First-principles data

Calculations on a gallium dangling bond back-bonded to three N atoms with an F atom added, near the interface of Si3N4 on GaN(1-100) (z = 0.6 Å into GaN, with z = 0 at interface 1) with HSE (remark: one site in one model; the passivant also bonds to other atoms) yield a net spin magnetic moment in charge state +1 of 1 μB, a d(F–Ga), shortest bond of the F atom, q = +1 of 1.845 Å, an IAO partial charge on F (charge state +1) of -0.49 e and a largest Hirshfeld atomic magnetic moment, on N, in charge state +1 of 0.50 μB.
With HSE, we obtain for Ga on Si's site near the interface of amorphous SiO2 on amorphous InGaZnO4 (model 2) (5.7 Å into the amorphous SiO2 from interface 1, at a site bonded to 4 O) (remark: one site in one model) a net spin magnetic moment in charge state -1 of 0.00 μB, a d(Ga–O), shortest bond of the Ga atom, q = -1 of 1.808 Å and an IAO partial charge on Ga (charge state -1) of 1.23 e.
Calculations on V_As near the interface of coherently strained In0.5Ga0.5P on GaAs(001) (depth 2.1 Å in GaAs from interface 1, 4 Ga nearest neighbours) with HSE (remark: one site in one model) yield a net spin magnetic moment in charge state +2 of 1 μB, a shortest Ga-Ga distance across the vacancy in charge state +2 of 4.29 Å and a largest Hirshfeld atomic magnetic moment, on Ga, in charge state +2 of 0.21 μB.
Calculations on a V_As–H complex near the Al2O3/cation-terminated In0.5Ga0.5As(001) interface (2.0 Å beneath interface 1 in In0.5Ga0.5As, upper cation-terminated (001) In0.5Ga0.5As–Al2O3 interface) with HSE (remark: one site in one model; the passivant doesn't stay bonded at the defect) yield a net spin magnetic moment in charge state -1 of 1 μB, a d(H–O), shortest bond of the H atom, q = -1 of 0.974 Å, an IAO partial charge on H (charge state -1) of 0.37 e and a largest Hirshfeld atomic magnetic moment, on In, in charge state -1 of 0.26 μB.
With HSE, we obtain for a Si dangling bond (backed by two C and one N) with added SH near the interface of nitrided SiO2 on 4H-SiC(11-20) (0.7 Å into the 4H-SiC from interface 2) (remark: one site in one model) a net spin magnetic moment in charge state +1 of 1 μB and a largest Hirshfeld atomic magnetic moment, on S, in charge state +1 of 0.27 μB.
With HSE, we obtain for interstitial oxygen near the SiO2/Si(111) heterointerface (0.9 Å into the Si from interface 1, bonded to 2 Si at charge 0) (remark: one site in one model; the defect moves or rebonds away from this site) a net spin magnetic moment in charge state 0 of 0.00 μB, a d(O–Si), shortest bond of the O atom, q = 0 of 1.602 Å and an IAO partial charge on O (charge state 0) of -0.94 e.
With HSE, we obtain for an O vacancy with 2 N in place of 2 O beside it near the interface of amorphous HfO2 on amorphous In2O3 (5.4 Å into the a-HfO2 from interface 1) (remark: one site in one model; involves a charge at which two N have bonded as N2 or its anion; the defect moves or rebonds away from this site) a net spin magnetic moment in charge state +6 of 0.00 μB.
Calculations on F_i point defect near the interface of a-HfO2 on a-InGaZn4O7 (d = 0.4 Å from interface 2 into a-InGaZn4O7, bonding: 2 Hf (q = +1), 1 Hf (q = -1)) with HSE (remark: one site in one model; the defect moves or rebonds away from this site) yield a net spin magnetic moment in charge state +1 of 0.00 μB, a d(F–Hf), shortest bond of the F atom, q = +1 of 2.107 Å and an IAO partial charge on F (charge state +1) of -0.54 e.
With HSE, we obtain for C_i point defect near the interface of a-Al2O3 on a-InGaZn4O7 (0.1 Å into the amorphous Al2O3 from interface 2, bonded to 2 O + 1 Zn at charge +3, bonded to 1 Ga + 1 O + 1 Zn at charge 0) (remark: one site in one model; the defect moves or rebonds away from this site) a net spin magnetic moment in charge state +3 of 1 μB, a d(C–O), shortest bond of the C atom, q = +3 of 1.226 Å, an IAO partial charge on C (charge state +3) of 0.42 e and a largest Hirshfeld atomic magnetic moment, on C, in charge state +3 of 0.43 μB.
Calculations on the oxygen-vacancy–nitrogen complex near the interface of o-HfO2(100) grown on a-SiO2 (in orthorhombic HfO2, 0.7 Å from interface 1) with HSE (remark: one site in one model) yield a net spin magnetic moment in charge state +1 of 0.00 μB, a d(N–O), shortest bond of the N atom, q = +1 of 1.503 Å and an IAO partial charge on N (charge state +1) of -0.56 e.
Calculations on an O vacancy with added S near the interface of HfO2 on Si(001) (0.3 Å into the amorphous HfO2 from interface 1, the upper (001) face of Si against HfO2) with HSE (remark: one site in one model) yield a net spin magnetic moment in charge state 0 of 0.00 μB, a d(S–Si), shortest bond of the S atom, q = 0 of 2.157 Å and an IAO partial charge on S (charge state 0) of -0.40 e.
Calculations on a near-interfacial V_Si center in a HfSiO4-on-Si(001) stack (at a depth of 8.6 Å in the Si from interface 1, between its upper (001) surface and HfSiO4, site bound to 4 Si) with HSE (remark: one site in one model) yield a net spin magnetic moment in charge state +1 of 1 μB, a shortest Si-Si distance across the vacancy in charge state +1 of 3.72 Å and a largest Hirshfeld atomic magnetic moment, on Si, in charge state +1 of 0.35 μB.
With rev-vdW-DF2 on r2SCAN+rVV10 geometries, we obtain for one H2O molecule on free-standing graphene with a 16-atom hole (four rings, fused as in pyrene) whose 10 rim atoms each carry one F (physisorbed configuration) (remark: the spin state depends on the k-mesh) a M_tot (spin) of 0.00 μB.
With HSE, we obtain for O_i point defect near the interface of a-HfO2 on a-Al2O3 (4.4 Å deep in the a-HfO2 layer measured from interface 2, with bonds to 1 Hf and 2 O when charged +2, and to 3 Hf when charged -2) (remark: one site in one model) a net spin magnetic moment in charge state -1 of 1 μB, a d(O–Hf), shortest bond of the O atom, q = -1 of 2.261 Å, an IAO partial charge on O (charge state -1) of -0.55 e and a largest Hirshfeld atomic magnetic moment, on O, in charge state -1 of 0.67 μB.
With HSE, we obtain for a Ge dangling bond (backed by three Ge) with added SH near the interface of HfO2 on Ge(001) (0.6 Å into the Ge from interface 2, the lower (001) face of Ge against HfO2) (remark: one site in one model; the passivant also bonds to other atoms; its depth differs with its charge) a net spin magnetic moment in charge state 0 of 0.00 μB.
With HSE, we obtain for an In vacancy near the HfO2/InAs(001) interface with In termination (3.5 Å into the InAs from interface 2, the lower cation-terminated (001) face of InAs against HfO2, at a site bonded to 4 As) (remark: one site in one model) a net spin magnetic moment in charge state -2 of 1 μB, a shortest As-As distance across the vacancy in charge state -2 of 3.54 Å and a largest Hirshfeld atomic magnetic moment, on As, in charge state -2 of 0.73 μB.
Calculations on a Si vacancy near the interface of Al2O3 on Si(001) (4.6 Å into the Si from interface 2, the lower (001) face of Si against Al2O3, at a site bonded to 4 Si) with HSE (remark: one site in one model) yield a net spin magnetic moment in charge state +2 of 0.00 μB and a shortest Si-Si distance across the vacancy in charge state +2 of 2.82 Å.
Calculations on a Ge vacancy near the interface of pseudomorphic Ge on Si(001) (8.0 Å into the Ge from interface 1, at a site bonded to 4 Ge) with HSE (remark: one site in one model) yield a net spin magnetic moment in charge state -2 of 0.00 μB and a shortest Ge-Ge distance across the vacancy in charge state -2 of 2.75 Å.
Calculations on In_Al near the a-Al2O3/a-InGa3Zn2O8 interface (layer: amorphous InGa3Zn2O8, distance from interface 2: 0.0 Å, bonded atoms: 4 O) with HSE (remark: one site in one model) yield a net spin magnetic moment in charge state 0 of 0.00 μB, a d(In–O), shortest bond of the In atom, q = 0 of 2.005 Å and an IAO partial charge on In (charge state 0) of 1.29 e.
Calculations on V_O near the a-La2O3/a-SiO2 interface (layer: amorphous SiO2, distance from interface 1: 6.0 Å, bonded atoms: 2 Si) with HSE (remark: one site in one model) yield a net spin magnetic moment in charge state +2 of 0.00 μB and a shortest Si-Si distance across the vacancy in charge state +2 of 4.15 Å.
With HSE, we obtain for the C-for-Si substitution in the near-interface region of the Al2O3/4H-SiC(0001) stack (4H-SiC(0001) Si face against Al2O3, interface 1, 3.4 Å into the 4H-SiC, 4 C nearest neighbours) (remark: one site in one model) a net spin magnetic moment in charge state -2 of 0.00 μB, a C–C bond length, the shortest bond of the C atom, in charge state -2 of 1.600 Å and an IAO partial charge on C (charge state -2) of -0.25 e.
Calculations on interstitial H near the interface of SiO2 on Si0.75Ge0.25(110) strained to Si (depth 0.2 Å in Si0.75Ge0.25 (interface 1), 1-fold Si coordination for q = +1, 1-fold for q = -1) with HSE (remark: one site in one model; its rebonding leaves an atom further out short of a bond) yield a net spin magnetic moment in charge state 0 of 1 μB, a d(H–Si), shortest bond of the H atom, q = 0 of 1.484 Å, an IAO partial charge on H (charge state 0) of -0.13 e and a largest Hirshfeld atomic magnetic moment, on Si, in charge state 0 of 0.43 μB.
With HSE, we obtain for the Zn_Sn–V_S complex in free-standing monolayer 1T-SnS2 (remark: such sites, shapes and spins missed their lab check) an overall spin moment when the charge is 0 of 0.0 μB, a d_min(Zn–S) in charge state 0 of 2.37 Å, a Bader net charge on zinc in charge state 0 of 1.00 e, an overall spin moment when the charge is -1 of 1 μB, a d_min(Zn–S) in charge state -1 of 2.38 Å and a Bader net charge on zinc in charge state -1 of 1.00 e.
Calculations on a Si vacancy near the interface of Si3N4 on Si(111) (4.6 Å into the Si from interface 1, at a site bonded to 4 Si) with HSE (remark: one site in one model) yield a net spin magnetic moment in charge state +1 of 1 μB, a shortest Si-Si distance across the vacancy in charge state +1 of 2.85 Å and a largest Hirshfeld atomic magnetic moment, on Si, in charge state +1 of 0.43 μB.